NiAs-type AlP, selenium at the aluminum position (SeAl), site fraction 1/18 by MS-PBEl → D(E) averaged from about 0.4 eV below to about 0.4 eV above E_F 0.089 states/eV per atom